[RPBE//r²SCAN+rVV10] dimer-reconstructed Ge(100)-(2×1) surface with each dimer atom capped by one Cl, etch step (*Ge)GeCl3 + Br(g) → *Ge• + GeBrCl3(g) (Br• breaking the last Ge-Ge back bond; once the site has reacted with 2 Cl2), surface area of 1.28 nm² per cell (remark: not checked against measurements; includes the strain of a crowded layer; without the halogen atom's spin-orbit coupling): adsorption energy E_ads prior to reaction, with negative values for exothermic adsorption = -0.02 eV, E_rxn, isolated reactants to isolated products = -4.25 eV, energy of the adsorbed product state with respect to the separated reactants = -4.04 eV
[RPBE//r²SCAN+rVV10] bare Si(111) 2×2 surface with Si adatoms, reaction SiF4(g) → SiF3* + F* (dissociative adsorption; SiF3 goes to the Si rest atom and F to the Si adatom) at an adatom and the nearest rest atom (bare Si and bare Si), in-plane supercell area of 1.54 nm² (remark: not checked against measurements): binding energy of the reactant to the surface (negative if bound) = 0.09 eV, reaction energy relative to the separated reactants = -1.21 eV
[rev-vdW-DF2//r²SCAN+rVV10] bare β-Ga2O3(010), etch step SOCl2(g) → Cl (on 2 Ga) + SOCl (on 1 Ga and 1 O) (SOCl2 breaking its S-Cl bond), 1.37 nm² cell (remark: not checked against measurements; the surface is metastable, as it has a lower form): adsorption energy ΔE_ads of the unreacted species (more negative = more strongly bound) = -1.16 eV, reaction energy from separated reactants to product = -2.66 eV
[rev-vdW-DF2//r²SCAN+rVV10] (10-10) surface of GaN with one NH2 group on each outermost gallium atom and one hydrogen atom on each outermost nitrogen atom, reaction NH2* + HCOOH → O2CH* + NH3 (surface group's replacement), in-plane supercell area of 0.99 nm² (remark: not checked against measurements): binding energy of the reactant to the surface (negative if bound) = -0.42 eV, E(separated products) − E(separated reactants) = -0.51 eV, energy of the separated products relative to the separated reactants for the best site identified = -0.70 eV, pre-desorption reaction energy E_rxn (vs. separated reactants) = -0.89 eV, gaseous product desorption energy = 0.38 eV
[r²SCAN+rVV10] β-Si3N4(0001) slab capped with 6.0 OH/nm² and 6.0 NH/nm², etch step (*N)Si(OH)3 + H2O(g) → *NH + Si(OH)4(g) (H2O breaking the last Si-N back bond; once the site has reacted with 2 H2O), simulation cell of 1.50 nm² (remark: not checked against measurements; the reference surface relaxed to a lower form; the surface is metastable, as it has a lower form): adsorption energy ΔE_ads of the unreacted species (more negative = more strongly bound) = -0.68 eV, E(separated products) − E(separated reactants) = -0.04 eV, energy change on forming the adsorbed products from the separated reactants = -1.22 eV, desorption energy of the gas-phase product = 1.18 eV
[HSE06-D3(BJ)//r²SCAN+rVV10] α-cristobalite SiO2(101) at a hydroxyl coverage of 4.9 nm⁻² (one OH per silanol Si), reaction Al-O-H* + Zr(NMe2)4 → Al-O-Zr(NMe2)3* + HNMe2 (next cycle's ligand exchange; following O-H* + AlMe3 → O-AlMe2* + CH4 and then O-AlMe2* + H2O → O-AlMe(OH)* + CH4 and then O-AlMe(OH)* + H2O → O-Al(OH)2* + CH4; the grafted Al is bonded to one O and one OH of the surface), in-plane supercell area of 1.63 nm² (remark: not checked against measurements; includes a rearrangement of the surface; the starting surface has a lower form): binding energy of the reactant to the surface (negative if bound) = -2.31 eV
[rev-vdW-DF2//r²SCAN+rVV10] clean (10-10) facet of wurtzite-structure ZnO, ligand transfer O* + SOF2 → O-SOF* + F*, which hands F to a top Zn atom (originally bonded to 3 O), surface area of 1.34 nm² per cell (remark: not checked against measurements): adsorption energy E_ads prior to reaction, with negative values for exothermic adsorption = -0.77 eV, reaction energy from the separated reactants to the product = -1.86 eV
[HSE06-D3(BJ)//r²SCAN+rVV10] hydroxylated hexagonal La2O3(0001) with a surface OH concentration of 10.0 × 10¹⁴ cm⁻², reaction O-AlMeCl* + H2O → O-AlCl(OH)* + CH4 (co-reactant's ligand exchange; following O-H* + AlMe2Cl → O-AlMeCl* + CH4; the grafted Al is bonded to one O and one OH of the surface), A = 1.20 nm² per surface cell (remark: not checked against measurements): E_ads of the unreacted molecule (negative = bound) = -0.86 eV, energy of reaction between isolated reactants and isolated products = -1.40 eV, ΔE_rxn from the separated reactants to the separated products, at the most favourable site found = -1.47 eV, pre-desorption reaction energy, from separated reactants to adsorbed products = -1.59 eV, product desorption energy = 0.20 eV
[RPBE//r²SCAN+rVV10] clean α-Al2O3(0001) surface, ligand transfer O* + TiF4 → O-TiF3* + F*, which hands F to a top Al atom (originally bonded to 3 O), surface area of 1.37 nm² per cell (remark: not checked against measurements): adsorption energy E_ads prior to reaction, with negative values for exothermic adsorption = -2.75 eV, reaction energy from the separated reactants to the product = -3.02 eV
[r²SCAN+rVV10] Al(111) clean surface, reaction ZnEt2 → ZnEt* + Et* (dissociative adsorption), A = 1.10 nm² per surface cell (remark: not checked against measurements): E_ads of the unreacted molecule (negative = bound) = -0.76 eV, reaction energy relative to the separated reactants = -1.15 eV
[rev-vdW-DF2//r²SCAN+rVV10] LiF (100) surface, ligand transfer F* + SiH4 → H* + SiH3F, which hands H to a top Li atom (originally bonded to 5 F), surface area of 1.18 nm² per cell (remark: not checked against measurements): adsorption energy E_ads prior to reaction, with negative values for exothermic adsorption = -0.17 eV, ΔE_r between separated reactants and separated products, surface in its lowest-lying structure found = 1.46 eV
[RPBE//r²SCAN+rVV10] Si0.5Ge0.5(100)-(2×1), with one Cl on each dimer atom, etch step (*Ge)(*Si)SiCl2 + Cl(g) → (*Ge)SiCl3 + *Si• (Cl• breaking the Si-Si back bond; once the site has reacted with 1 Cl2), 1.22 nm² cell (remark: not checked against measurements; includes the strain of a crowded layer; one random arrangement of the alloy; without the halogen atom's spin-orbit coupling): adsorption energy E_ads prior to reaction, with negative values for exothermic adsorption = -0.15 eV
[RPBE//r²SCAN+rVV10] hydroxylated rutile SnO2(110) with terminal OH at 4.7 nm⁻² and bridging OH at 4.7 nm⁻², reaction O-H* + SnMe4 → O-SnMe3* + CH4 (first ligand exchange), A = 1.29 nm² per surface cell (remark: not checked against measurements; sensitive to the slab's thickness): E_ads of the unreacted molecule (negative = bound) = 0.35 eV, energy of reaction between isolated reactants and isolated products = -0.09 eV, pre-desorption reaction energy, from separated reactants to adsorbed products = 0.01 eV, product desorption energy = -0.10 eV
[r²SCAN+rVV10] otherwise H-covered Ge(001)-2×1, reaction SiHCl3(g) → SiHCl2* + Cl* (dissociative adsorption; SiHCl2 goes to the Ge atom and Cl to the Ga atom) at the two atoms of one dimer (bare Ge and bare Ga), 2.56 nm² cell (remark: not checked against measurements): E_ads of the unreacted molecule (negative = bound) = -0.50 eV, reaction energy relative to the separated reactants = -1.29 eV
[HSE06-D3(BJ)//r²SCAN+rVV10] bare GaAs(111)B-(2×2), reaction AsH2C(CH3)3(g) → AsHC(CH3)3* + H* (dissociative adsorption) at two atoms of one trimer (bare As and bare As), A = 1.66 nm² per surface cell (remark: not checked against measurements): E_ads of the unreacted molecule (negative = bound) = -0.63 eV, reaction energy relative to the separated reactants = -0.73 eV